At the harmonic transition-state theory on rev-vdW-DF2 level, the reaction Si(CH3)(N(C(CH3)(NCH3))(CH3))* → SiN(C(CH3)(NCH3))(CH3)* + CH3* on Co(0001) (remark: this method missed its lab check on barriers) shows a decadic logarithm of the forward rate coefficient in s⁻¹ at 200 °C of 0.2, a decadic logarithm of the forward rate coefficient in s⁻¹ at 300 °C of 2.4, a decadic logarithm of the forward rate coefficient in s⁻¹ at 400 °C of 4.0 and a log10 of the reverse reaction rate per site in s⁻¹ at unit coverages and 300 °C of 5.4. At the ωB97M-V/SMD//B3LYP-D4 level, the aqueous oxidation of the Si-Si bond of Si(SiH3)(OH)2-SiH3 (a cluster model of silicon) by H2SO5 (3 further explicit waters, etchant at 1 mol/L, its parts already together, one-step oxidation) (remark: this method missed its lab check) shows an electronic complexation energy (reactant complex minus separated reactants) of -41.9 kJ/mol, an electronic energy of the transition state relative to the separated reactants (2 Si-O bonds form, Si-Si breaks, O-O breaks and H transfer) of 67.8 kJ/mol and an electronic energy of the post-reactive complex measured from the reactants at infinite separation of -604.8 kJ/mol. At the ωB97M-V/SMD//B3LYP-D4 with 12 explicit outer waters level, the neutral complex [B(C$_{3}$H$_{3}$O$_{4}$)(OH)$_{2}$(H$_{2}$O)] in water (tetrahedral, singlet, ligand bound by 1 carboxyl O, protonated at carboxyl O; ligand, in any protonation state: malonate) shows a sum of IAO charges on the outer-shell water molecules of 0.06 e. At the r2SCAN with HSE06 band edges level, substitutional Al on the Nb site in B-Nb$_{2}$O$_{5}$ (No. 15) (using elemental reference phases for the atomic chemical potentials) (remark: not checked against measurements) shows a formation energy (E$_{F}$ = E$_{g}$/2) of 2.79 eV and an energetically most favorable charge state, Fermi level halfway between VBM and CBM of -2 e. According to r2SCAN+rVV10, the reaction HfCl4 → HfCl3* + Cl* at a full inhibitor layer of butanethiol (bound by BuSH → C4H9S* + H*; 2.5 per nm²) on bare TiC(100) surface (lateral cell area: 1.21 nm²) (remark: not checked against measurements) has an E(adsorbed products) − E(separated reactants) of -1.81 eV. According to rev-vdW-DF2, the H-transfer step from adsorbed CH$_{2}$CNHCH$_{2}$ to the Ru(0001) surface, CH$_{2}$CNHCH$_{2}$* → CH$_{2}$CNHCH* + H* (remark: this method missed its lab check) has an activation barrier relative to the adsorbed reactant of 0.49 eV. According to PBEsol on HSE06 geometries, substitutional N in Si (charge 0, spin 1/2, about C3v symmetry, nucleus: Si with 4 Si at 2.35 Å, 3.73 Å from the atom with the most spin, mean of 3 alike) (remark: the isotropic part lacks core polarization) has an A$_{iso}$(²⁹Si) of -25.9 MHz and an anisotropic ²⁹Si hyperfine constant b (A∥ = a + 2b) of -3.69 MHz. At the LAK on r2SCAN geometries level, a Zn atom (neighbours O at 1.93, 1.94 and 1.97 Å; H at 1.70 and 1.83 Å; nearest metal Zn at 2.65 Å; 1.7 Å from the defect) at an O vacancy holding two H (charge +1; as two H on metals; the missing O was bonded to 1 In and 3 Zn; nearest metals Zn at 1.8 Å, Zn at 1.9 Å, Zn at 2.1 Å, In at 2.6 Å and Ga at 3.2 Å) in amorphous InGaZnO_x (In/Ga/Zn molar ratio 1/1/4) (remark: a learned potential made the glass; this form is never the stable one in HSE06) shows a s-projected atomic spin population (PAW sphere) of -0.012 electrons, an atomic p spin population (PAW sphere) of -0.012 electrons and a d-projected spin population within the atomic PAW sphere of 0.082 electrons. According to r2SCAN-D4//ωB97X-D3(BJ), the gas-phase abstraction Ir(MeCp)(chd) + NH2 → Ir(cyclo[CH2CHCHCHCHCH])(MeCp) + NH3 (chd: 1,3-cyclohexadiene) (remark: the same calculation in ωB97M-V missed its lab check on activation energies) has an activation enthalpy at 298 K relative to the separated reactants on the doublet surface of -8.4 kJ/mol. According to HISS, amorphous gallium zinc oxide (Ga:Zn = 1:5 in atomic ratio) with interstitial oxygen (at a site where it rests at charge 0 as a peroxide ion, with O bonded to Zn at 1.93 Å, Zn at 1.95 Å, and O bonded to Zn at 1.95 Å, Ga at 1.98 Å, Fermi level at the conduction band minimum, against ½O2) (remark: a learned potential made the glass; not checked against measurements, and a related check on crystals missed; one site in one model) has a formation energy in charge state 0 of 0.77 eV and a formation energy in charge state -2 of -2.20 eV. At the r2SCAN level, a complex of interstitial H and a vacant O site in hexagonal La$_{2}$O$_{3}$ (lowest formation energy configuration for each q) (remark: the supercell may bias an open shell's anisotropy; not checked against measurements) shows an algebraically smallest eigenvalue of P$_{ij}$, the elastic dipole tensor, in the -3 charge state with E$_{F}$ at the valence-band edge (positive if the crystal expands) of 3.7 eV, an intermediate principal value of the elastic dipole tensor (positive = expansive) for charge state -3, Fermi level at the VBM of 13.6 eV and a most positive principal value of the elastic dipole tensor for charge state -3, Fermi level pinned at the VBM (positive for an expansive defect) of 13.6 eV. At the r2SCAN-D4//ωB97X-D3(BJ) level, gaseous Co(CO) (name: carbonylcobalt) shows a vertical ionization potential of 7.31 eV and an adiabatic ionization energy of 7.28 eV. According to scalar-relativistic r2SCAN, an isolated pair of neutral Rb and Sb atoms (lowest electronic state found, relative to the separate atoms) (remark: not checked against measurements) has an interatomic potential energy U(r) at r = 0.3 Å of 11078.4 eV, an interatomic potential energy U(r) at r = 0.35 Å of 7586.7 eV, an interatomic potential energy U(r) at r = 0.4 Å of 5281.3 eV, an interatomic potential energy U(r) at r = 0.45 Å of 3739.4 eV, an interatomic potential energy U(r) at r = 0.5 Å of 2740.2 eV and an interatomic potential energy U(r) at r = 0.6 Å of 1584.1 eV. According to binary-encounter-Bethe (BEB) theory on Hartree-Fock orbitals with an ωB97M-V threshold, gaseous Ru(Me-amd)2(CO) (name: carbonylbis(N,N'-dimethylacetamidinato)ruthenium) (remark: not checked against measurements; Hartree-Fock's electronic state may differ from DFT's) has a Maxwellian-averaged ionization rate coefficient at an electron temperature of 2 eV of 1.5e-15 m³/s, a Maxwellian-averaged ionization rate coefficient at an electron temperature of 3 eV of 8.9e-15 m³/s, a Maxwellian-averaged ionization rate coefficient at an electron temperature of 5 eV of 4.9e-14 m³/s and a Maxwellian-averaged ionization rate coefficient at an electron temperature of 10 eV of 2.4e-13 m³/s. At the HSE06 on r2SCAN+rVV10 geometries level, an unsupported 6-cation-layer (001) slab cleaved from ferroelectric o-HfO$_{2}$ (Pca21) (c is the polar axis, NH on O sites at 2 per 26 Å² on each surface, faces assigned from the as-cleaved polarization) (remark: not checked against measurements; the film left that phase as it relaxed, and what it became depends on the search; rough, as the bare film leaves this phase) shows a surface functionalization energy per O replaced by NH (from the bare film, reactant NH$_{3}$, byproduct H$_{2}$O, negative if downhill) of 0.991 eV. At the harmonic transition-state theory on optB88-vdW//rev-vdW-DF2 level, the reaction AlI2* → AlI* + I* on Mo(321) (remark: the same calculation in rev-vdW-DF2 missed its lab check on barriers; no saddle, as the path falls straight to the products) shows a log10 of the reverse reaction rate per site in s⁻¹ at unit coverages and 300 °C of -1.5. According to r2SCAN, S migration by the interstitial mechanism in NiSi (Pnma) (at rest S takes a site of Ni and pushes that atom out) (remark: not checked against measurements; the small cell strains the saddle, raising its energy; the barrier within one plane is at rougher settings; an unconverged hop may be higher; a lower path may have been missed) has a diffusion barrier in the (100) plane without zero-point correction of 1.49 eV and a (100) in-plane migration barrier with zero-point correction of 1.48 eV. According to ωB97M-V//ωB97X-D3(BJ), gaseous CO2 (name: carbon dioxide) has an E(cation, optimized) − E(cation, neutral geometry) of -0.01 eV. At the TASK on r2SCAN geometries level, the (0001) I2 intrinsic stacking fault in aluminum nitride (AlN) (No. 186) (ε$_{zz}$ = −3% (z ∥ plane normal), enthalpy at the corresponding fixed σ$_{zz}$, repeat distance 48 Å) (remark: not checked against measurements) shows a theoretical band-gap shrinkage of 1.015 eV, a ΔE$_{v}$ relative to the perfect crystal of 0.117 eV and a conduction-band-edge shift with respect to the defect-free crystal, ΔE$_{CBM}$ of -0.898 eV. According to transition-state theory on rev-vdW-DF2//r2SCAN+rVV10, bis(diethylamino)silane adsorbed on a full inhibitor layer of aniline (bound by aniline → C6H6N* + ½ H2; 2.0 per nm²) on W (110), bare (lateral cell area: 1.48 nm²) (remark: not checked against measurements; with estimated vibrations) has an Arrhenius desorption activation energy of the intact molecule at 250 °C of 1.78 eV, a common logarithm of k$_{des}$ in s⁻¹ for the molecularly adsorbed species leaving intact at 150 °C of -0.8, a common logarithm of k$_{des}$ in s⁻¹ for the molecularly adsorbed species leaving intact at 250 °C of 3.3 and a common logarithm of k$_{des}$ in s⁻¹ for the molecularly adsorbed species leaving intact at 350 °C of 6.1. At the r2SCAN+rVV10 level, a free-standing (101) film of 4 cation layers cut from anatase (I41/amd) TiO2 (2×1 cell, with 4 H2O taken up on each face per 39 Å² cell) (remark: not checked against measurements) shows a ⟨d$_{bond}$⟩ in cation layer 1 from the surface (both faces averaged) of 1.941 angstrom and a ⟨d$_{bond}$⟩ in cation layer 2 from the surface (both faces averaged) of 1.944 angstrom. According to LAK on r2SCAN geometries, the 24 In atoms in low-density amorphous InGaZnO$_{4}$ (4.75 g/cm³) (no defects, quench #5) (remark: such values missed their lab check, which had only other elements; a learned potential made the glass) has a mean absolute ¹¹⁵In quadrupolar coupling constant C_Q over all sites of 229 MHz, an average absolute nuclear quadrupole coupling constant (C_Q) of ¹¹⁵In for the 21 sites with 5-fold oxygen coordination of 228 MHz and an average absolute nuclear quadrupole coupling constant (C_Q) of ¹¹⁵In for the 3 sites with 6-fold oxygen coordination of 235 MHz. According to PBEsol ΔSCF on r2SCAN+rVV10 geometries, a C atom (bonded to H, C and S; C-C 1.36 Å, C-S 1.71 Å) of intact adsorbed thiophene on clean (0001) face of Al$_{2}$O$_{3}$ in the alpha phase (areal coverage of 0.73 per square nanometer) (remark: its lab check passed, but had no case like this) has an E$_{B}$(C 1s) (adsorbate-free surface E$_{vac}$ = 0, calibrated to one experimental line) of 290.81 eV. At the a collision-limit estimate on ωB97M-V//PBE0-D3(BJ) with Lindemann falloff level, the gas-phase reaction MoOF4 → MoF4 + O (remark: not checked against measurements; unsure, as CCSD(T) disagrees) shows an upper-limit log10 k (k in s⁻¹) at 300 °C with 100 Pa of N$_{2}$ as bath gas of -31.2.